Computed values

| crystal | space group | theory | result |
|---|---|---|---|
| Ir3 Tm5 | P6<sub>3</sub>/mcm | r²SCAN | elastic constant (C11) 154 GPa; elastic constant (C12) 88.8 GPa; elastic constant (C13) 71.8 GPa; elastic constant (C33) 136 GPa; elastic constant (C44) 31.7 GPa |
| C<sub>14</sub>H<sub>10</sub>BrNO<sub>2</sub> | Cc | r2SCAN+rVV10 | elastic constant (C46) 3.2 GPa |
| Ge2 Lu2 Mg1 | P4/mbm | r²SCAN | elastic constant (C11) 149 GPa; elastic constant (C12) 46.6 GPa; elastic constant (C13) 51.9 GPa; elastic constant (C33) 153 GPa; elastic constant (C44) 81.8 GPa; elastic constant (C66) 75.2 GPa |
| Cs1 Cu1 S6 | P-1 | r2SCAN+rVV10 | elastic constant (C44) 11.1 GPa; elastic constant (C55) 6.5 GPa; elastic constant (C66) 7.8 GPa; elastic constant (C14) 1.4 GPa; elastic constant (C15) -2.7 GPa; elastic constant (C16) -0.9 GPa |